{"compound": "Mg6SeS5", "space_group": "P-62m, #189", "method": "r2SCAN+D4", "hole effective mass (harmonic mean over directions) [m_e]": 0.592, "highest zone-center phonon frequency of the computed cell [cm-1]": 414.1, "ΔH_mix relative to MgSe (P63/mmc) and MgS (P63/mmc) [meV/atom]": 7.026}
{"compound": "Ce3Tl3Se2STe3", "space_group": "Cm, #8", "method": "HSE06", "hole effective mass (harmonic mean over directions) [m_e]": 0.311, "largest local spin magnetic moment μ_spin [μ_B]": 0.989}
{"compound": "CdZn2S3", "space_group": "P3m1, #156", "system": "(11-20) plane strained biaxially by +2.4%, remaining dimensions unchanged", "method": "GLLB-SC", "hole effective mass (harmonic mean over directions) [m_e]": 0.512}
{"compound": "In2Al3GaP6", "space_group": "P1, #1", "method": "SCAN+rVV10", "hole effective mass (harmonic mean over directions) [m_e]": 0.291, "ΔH_mix relative to InAl2P3 (Cc) and InGa2P3 (Cc) [meV/atom]": 0.922}
{"compound": "Cd6S4SeTe", "space_group": "P3m1", "method": "r2SCAN", "remark": "doubtful: the gap is so narrow that the bands may be inverted", "hole effective mass (harmonic mean over directions) [m_e]": 0.281}
{"compound": "SrLuAuS3", "space_group": "Cmcm", "method": "vdW-DF", "hole effective mass (harmonic mean over directions) [m_e]": 0.621}
{"compound": "AgGaSiSe4", "space_group": "I-4, #82", "method": "r2SCAN+D3(BJ)", "remark": "doubtful", "hole effective mass (harmonic mean over directions) [m_e]": 1.374}
{"compound": "CaS2O6", "space_group": "R3", "method": "HSE06+D3(BJ)", "remark": "doubtful", "hole effective mass (harmonic mean over directions) [m_e]": 2.359}
{"compound": "LaAuOS", "space_group": "Cmme, #67", "method": "LDA", "hole effective mass (harmonic mean over directions) [m_e]": 0.252}
{"compound": "TlPSSe2", "space_group": "Immm, #71", "method": "LDA", "remark": "doubtful: it relaxed to a cell whose proportions differ from the given one's by over 8%", "hole effective mass (harmonic mean over directions) [m_e]": 0.533}
{"compound": "BaSrPF", "space_group": "P4/nmm, #129", "method": "r2SCAN+D4", "hole effective mass (harmonic mean over directions) [m_e]": 1.306}
{"compound": "Ba2HfPdO6", "space_group": "Fm-3m, #225", "method": "rSCAN", "remark": "doubtful", "hole effective mass (harmonic mean over directions) [m_e]": 2.675}
{"compound": "GdMoN3", "space_group": "Cmcm", "method": "PBEsol", "remark": "doubtful", "hole effective mass (harmonic mean over directions) [m_e]": 0.712}
{"compound": "K3La3S3TeSe2", "space_group": "Cm, #8", "method": "MS2", "hole effective mass (harmonic mean over directions) [m_e]": 0.841}
{"compound": "Cs2GeP2", "space_group": "Ibam, #72", "method": "HLE17", "hole effective mass (harmonic mean over directions) [m_e]": 1.270}
{"compound": "Zn2GaPN4", "space_group": "I-4", "method": "PBEsol+U", "hole effective mass (harmonic mean over directions) [m_e]": 1.074}
{"compound": "Mg4As2O", "space_group": "I4/mmm, #139", "method": "LDA", "remark": "doubtful", "hole effective mass (harmonic mean over directions) [m_e]": 0.354}
{"compound": "ZnIn2GeO6", "space_group": "R3, #146", "method": "r2SCAN+D3(BJ)", "hole effective mass (harmonic mean over directions) [m_e]": 1.876}
{"compound": "Ca2LaTaO6", "space_group": "C2/m, #12", "method": "r2SCAN", "hole effective mass (harmonic mean over directions) [m_e]": 2.346}
{"compound": "Na2Mg2AsSb", "space_group": "P4mm, #99", "method": "WC", "hole effective mass (harmonic mean over directions) [m_e]": 0.439}
{"compound": "ScGaAl2N4", "space_group": "P3m1", "method": "r2SCAN+D3(BJ)-ATM", "hole effective mass (harmonic mean over directions) [m_e]": 0.841}
{"compound": "MgZnIn4O8", "space_group": "R3m, #160", "method": "PBEsol", "remark": "doubtful", "hole effective mass (harmonic mean over directions) [m_e]": 1.454}
{"compound": "NaKPdH2", "space_group": "I4mm, #107", "method": "r2SCAN", "hole effective mass (harmonic mean over directions) [m_e]": 0.529}
{"compound": "KAuH2", "space_group": "Immm, #71", "method": "MS1", "hole effective mass (harmonic mean over directions) [m_e]": 0.540}